aqueous-phase HCl attack cleaving the Sn–N linkage of the SnF<sub>3</sub>-NHSn(OH)<sub>3</sub> cluster representing an oxidized tin nitride surface, 3 more waters included explicitly, 1 mol dm⁻³ etchant with its components already associated, metal first takes up the new ligand
functional: PBE0-D3(BJ)/SMD//B3LYP-D4
remark: this method missed its lab check; the change with temperature is unreliable; rough, as its top isn't a saddle; the metal has fewer neighbors than in many solids, so may react far more easily than its film; the metal may hold too few waters; ωB97M-V's barriers on metals are below measured ones; forms with a further bridge, which can be much lower, were left out
log10 of the Eyring rate constant per bond (s⁻¹) at 80 °C and 1 M preassociated etchant: -0.5

hydrolysis of Si(OSiH<sub>3</sub>)<sub>2</sub>(OH)–OH (a cluster mimicking SiO<sub>2</sub>) at the Si–O bond promoted by H<sub>3</sub>PO<sub>4</sub>(aq), 3 extra explicit H2O, [etchant] = 1 M, associative pathway
functional: PBE0-D3(BJ)/SMD//B3LYP-D4
remark: this method missed its lab check; the change with temperature is unreliable
lg(k/s⁻¹) per bond from Eyring theory at 80 °C and c(etchant) = 1 mol/L: -0.3
lg(k/s⁻¹) per bond from Eyring theory at 160 °C and c(etchant) = 1 mol/L: 0.1

the aqueous cleavage of the Hf-O bond of Hf(OH)3-OY(OH)2(H2O) (a cluster model of doped or mixed HfO2) by HF2⁻, 3 further explicit waters, etchant at 1 mol/L, a path on which the metal first binds the new group
functional: ωB97M-V/C-PCM//B3LYP-D4
remark: this method missed its lab check; the metal has fewer neighbors than in many solids, so may react far more easily than its film; the metal may hold too few waters; ωB97M-V's barriers on metals are below measured ones; forms with a further bridge, which can be much lower, were left out
lg(k/s⁻¹) per bond from Eyring theory at 25 °C and c(etchant) = 1 mol/L: 0.4

aqueous OH⁻ cleavage of the Si-Sb bond of the SiF<sub>3</sub>-SbH<sub>2</sub> cluster, a model of antimony-doped silicon, 3 extra explicit H2O, [etchant] = 1 M, associative pathway
functional: r2SCAN-D4/SMD//B3LYP-D4
remark: this method missed its lab check; the change with temperature is unreliable
lg(k/s⁻¹) per bond from Eyring theory at 80 °C and c(etchant) = 1 mol/L: 6.5

aqueous acid attack by H<sub>3</sub>O⁺ on cluster-modeled low-k organosilicate (Si(CH<sub>3</sub>)(OH)<sub>2</sub>-OSiH<sub>3</sub>) with hydrolytic Si-O bond rupture, microsolvated with 1 extra H2O, 1 mol·L⁻¹ etchant, associative (via adduct)
functional: r2SCAN-D4/SMD//B3LYP-D4
remark: this method missed its lab check; the change with temperature is unreliable; with so few waters the barrier may be far off
lg(k/s⁻¹) per bond from Eyring theory at 80 °C and c(etchant) = 1 mol/L: -0.9
lg(k/s⁻¹) per bond from Eyring theory at 160 °C and c(etchant) = 1 mol/L: 0.3

cleavage of the Si-C bond in SiF<sub>3</sub>-CH<sub>2</sub>OH by aqueous F⁻, a cluster model for as-deposited and plasma-treated low-k dielectrics, 3 extra explicit H2O, [etchant] = 1 M, associative pathway
functional: ωB97M-V/C-PCM//B3LYP-D4
remark: this method missed its lab check; the change with temperature is unreliable
lg(k/s⁻¹) per bond from Eyring theory at 80 °C and c(etchant) = 1 mol/L: -5.4

Si–N bond cleavage in Si(CH<sub>3</sub>)(NH<sub>2</sub>)<sub>2</sub>-NHSiH<sub>3</sub> (SiCN cluster model) by HF with HCl in aqueous solution, associative mechanism, 3 additional explicit waters, preformed etchant complex at 1 mol/L
functional: r2SCAN-D4/SMD//B3LYP-D4
remark: this method missed its lab check; the change with temperature is unreliable; probably overstates the barrier, as another protonated group would leave first; ωB97M-V's Si-N barriers are far below those from measured etch rates
log10 of the Eyring rate constant per bond (s⁻¹) at 80 °C and 1 M preassociated etchant: 5.7

aqueous oxidation of a corner Si(OH)-Si linkage in an H-terminated 10-atom Si cluster that represents the (111) surface, by H<sub>2</sub>O<sub>2</sub> in the presence of HF, 3 additional explicit water molecules, 1 M preassociated etchant, stepwise oxidation
functional: LC-ωPBE-D3(BJ)/SMD//B3LYP-D4
remark: this method missed its lab check; the change with temperature is unreliable
log10 of the Eyring rate constant per bond (s⁻¹) at 80 °C and 1 M preassociated etchant: -7.1

cleavage of the Si–O bond in Si(CH<sub>3</sub>)F<sub>2</sub>-OSiH<sub>3</sub>, a molecular model of low-k organosilicate glass, by the HF<sub>2</sub>⁻ ion in water, 3 extra explicit H2O, [etchant] = 1 M, associative pathway
functional: LC-ωPBE-D3(BJ)/SMD//B3LYP-D4
remark: this method missed its lab check; the change with temperature is unreliable; the vibrations don't confirm a saddle
lg(k/s⁻¹) per bond from Eyring theory at 80 °C and c(etchant) = 1 mol/L: 2.5

OH⁻-mediated Si–O bond scission in the SiO<sub>2</sub> model cluster SiF<sub>3</sub>-OSi(OH)<sub>3</sub> in water, 4 extra explicit H2O, [etchant] = 1 M, associative pathway
functional: PBE0-D3(BJ)/SMD//B3LYP-D4
remark: this method missed its lab check; the change with temperature is unreliable
lg(k/s⁻¹) per bond from Eyring theory at 80 °C and c(etchant) = 1 mol/L: 2.9

aqueous cleavage of the Si-Si bond of SiH(OH)-SiH2 in the ring SiH(OH)(SiH2)5 (a cluster model of amorphous silicon) by HF, 3 extra explicit H2O, [etchant] = 1 M, associative pathway
functional: PBE0-D3(BJ)/SMD//B3LYP-D4
remark: this method missed its lab check; the change with temperature is unreliable
lg(k/s⁻¹) per bond from Eyring theory at 80 °C and c(etchant) = 1 mol/L: -1.0

the aqueous cleavage of the Al-O bond of AlCl2(H2O)-OAl(OH)2(H2O) (a cluster model of Al2O3) by HF2⁻, 3 further explicit waters, etchant at 1 mol/L, a path on which the metal first binds the new group
functional: PBE0-D3(BJ)/SMD//B3LYP-D4
remark: this method missed its lab check; the change with temperature is unreliable; the metal has fewer neighbors than in many solids, so may react far more easily than its film; the metal may hold too few waters; ωB97M-V's barriers on metals are below measured ones; forms with a further bridge, which can be much lower, were left out
lg(k/s⁻¹) per bond from Eyring theory at 80 °C and c(etchant) = 1 mol/L: 8.7

aqueous-phase reaction of HF plus H<sub>3</sub>PO<sub>4</sub> with the low-k SiCOH model cluster Si(CH<sub>3</sub>)<sub>2</sub>(OH)–OSi(OH)<sub>3</sub> that breaks the Si–O bond, associative mechanism, 3 additional explicit waters, preformed etchant complex at 1 mol/L
functional: PBE0-D3(BJ)/SMD//B3LYP-D4
remark: this method missed its lab check; the change with temperature is unreliable
log10 of the Eyring rate constant per bond (s⁻¹) at 80 °C and 1 M preassociated etchant: -0.6
log10 of the Eyring rate constant per bond (s⁻¹) at 160 °C and 1 M preassociated etchant: -0.3

aqueous cleavage of the Zn-O bond of Zn(OH)(H2O)2-OZn(OH)(H2O)2 (a cluster model of an oxide of In, Ga, Zn or Sn, such as IGZO or ITO) by HF2⁻ with NH4⁺, 3 more waters included explicitly, 1 mol dm⁻³ etchant with its components already associated, metal first takes up the new ligand
functional: LC-ωPBE-D3(BJ)/SMD//B3LYP-D4
remark: this method missed its lab check; the change with temperature is unreliable; the metal has fewer neighbors than in many solids, so may react far more easily than its film; the metal may hold too few waters; ωB97M-V's barriers on metals are below measured ones; forms with a further bridge, which can be much lower, were left out
log10 of the Eyring rate constant per bond (s⁻¹) at 80 °C and 1 M preassociated etchant: 2.6

attack of HBr on Sn(CH<sub>3</sub>)(OH)<sub>2</sub>-OSn(OH)<sub>2</sub>CH<sub>3</sub> (a cluster representing a tin-oxo resist) that breaks the Sn–O bond in water, 3 more waters included explicitly, 1 mol dm⁻³ etchant with its components already associated, metal first takes up the new ligand
functional: LC-ωPBE-D3(BJ)/SMD//B3LYP-D4
remark: this method missed its lab check; the change with temperature is unreliable; the metal has fewer neighbors than in many solids, so may react far more easily than its film; the metal may hold too few waters; ωB97M-V's barriers on metals are below measured ones; forms with a further bridge, which can be much lower, were left out
log10 of the Eyring rate constant per bond (s⁻¹) at 80 °C and 1 M preassociated etchant: 9.5

Si–Si bond breaking by HF attack on SiF<sub>3</sub>-SiH<sub>2</sub>SiH<sub>3</sub> in water (cluster model for Si), 3 extra explicit H2O, [etchant] = 1 M, associative pathway
functional: ωB97M-V/C-PCM//B3LYP-D4
remark: this method missed its lab check; the change with temperature is unreliable; B3LYP-D4 and ωB97M-V disagree, so the saddle may be misplaced
lg(k/s⁻¹) per bond from Eyring theory at 80 °C and c(etchant) = 1 mol/L: -3.9

the aqueous oxidation of the Si-Si bond of SiH(OH)2-SiH3 (a cluster model of silicon) by H2O2 with HCl, 3 further explicit waters, etchant at 1 mol/L, its parts already together, multistep oxidation
functional: r2SCAN-D4/SMD//B3LYP-D4
remark: this method missed its lab check; the change with temperature is unreliable
log10 of the Eyring rate constant per bond (s⁻¹) at 80 °C and 1 M preassociated etchant: 4.4

Si-H bond scission in Si(SiH<sub>3</sub>)<sub>2</sub>F-H by OH⁻ and N(CH<sub>3</sub>)<sub>4</sub>⁺ in aqueous solution (model of silicon), associative mechanism, 3 additional explicit waters, preformed etchant complex at 1 mol/L
functional: r2SCAN-D4/SMD//B3LYP-D4
remark: this method missed its lab check; the change with temperature is unreliable
log10 of the Eyring rate constant per bond (s⁻¹) at 80 °C and 1 M preassociated etchant: 8.0

H<sub>2</sub>SO<sub>4</sub> attack on a Si(OSiH<sub>3</sub>)<sub>2</sub>F-OSiH<sub>3</sub> cluster representing SiO<sub>2</sub> with Si–O bond rupture in aqueous medium, associative mechanism, 3 additional explicit waters, preformed etchant complex at 1 mol/L
functional: ωB97M-V/SMD//B3LYP-D4
remark: this method missed its lab check
log10 of the Eyring rate constant per bond (s⁻¹) at 25 °C and 1 M preassociated etchant: 0.0

aqueous H<sub>2</sub>O<sub>2</sub> oxidation of Si–H in Si(SiH<sub>3</sub>)F<sub>2</sub>-H with HF present, a cluster model of Si, 3 additional explicit water molecules, 1 M preassociated etchant, stepwise oxidation
functional: LC-ωPBE-D3(BJ)/SMD//B3LYP-D4
remark: this method missed its lab check; the change with temperature is unreliable
log10 of the Eyring rate constant per bond (s⁻¹) at 80 °C and 1 M preassociated etchant: -2.8

aqueous cleavage of the Sn-O bond of Sn(CH3)2(OH)-OSn(OH)2CH3 (a cluster model of a tin-oxo resist) by acid hydrolysis with H3O⁺, 3 more waters included explicitly, 1 mol dm⁻³ etchant, proceeds by hydrolysis
functional: r2SCAN-D4/SMD//B3LYP-D4
remark: this method missed its lab check; the change with temperature is unreliable; rough, as its top isn't a saddle; the metal has fewer neighbors than in many solids, so may react far more easily than its film; the metal may hold too few waters; ωB97M-V's barriers on metals are below measured ones; forms with a further bridge, which can be much lower, were left out
lg(k/s⁻¹) per bond from Eyring theory at 80 °C and c(etchant) = 1 mol/L: 7.8
lg(k/s⁻¹) per bond from Eyring theory at 160 °C and c(etchant) = 1 mol/L: 8.9

aqueous acid attack by H<sub>3</sub>O⁺ on cluster-modeled InN (In(OH)<sub>2</sub>(H<sub>2</sub>O)-NH<sub>2</sub>) with hydrolytic In-N bond rupture, 3 more waters included explicitly, 1 mol dm⁻³ etchant, proceeds by hydrolysis
functional: PBE0-D3(BJ)/SMD//B3LYP-D4
remark: this method missed its lab check; the change with temperature is unreliable; the metal has fewer neighbors than in many solids, so may react far more easily than its film; the metal may hold too few waters; ωB97M-V's barriers on metals are below measured ones
lg(k/s⁻¹) per bond from Eyring theory at 80 °C and c(etchant) = 1 mol/L: 4.6
lg(k/s⁻¹) per bond from Eyring theory at 160 °C and c(etchant) = 1 mol/L: 6.2

breaking of the Hf-O bond by aqueous F⁻ in hafnium silicate modeled as the cluster HfF<sub>3</sub>-OSi(OH)<sub>3</sub>, pathway with the entering group first bound to the metal, at 1 M etchant with 3 more explicit waters
functional: PBE0-D3(BJ)/SMD//B3LYP-D4
remark: this method missed its lab check; the change with temperature is unreliable; the metal has fewer neighbors than in many solids, so may react far more easily than its film; the metal may hold too few waters; ωB97M-V's barriers on metals are below measured ones; forms with a further bridge, which can be much lower, were left out
lg(k/s⁻¹) per bond from Eyring theory at 80 °C and c(etchant) = 1 mol/L: 4.4

the aqueous oxidation of the Ge-Si bond of Ge(OH)3-SiH3 (a cluster model of SiGe) by peracetic acid with HF, 3 further explicit waters, etchant at 1 mol/L, its parts already together, multistep oxidation
functional: PBE0-D3(BJ)/SMD//B3LYP-D4
remark: this method missed its lab check; the change with temperature is unreliable; ωB97M-V's barriers for Ge and SiGe are far above those from measured etch rates
log10 of the Eyring rate constant per bond (s⁻¹) at 80 °C and 1 M preassociated etchant: 1.8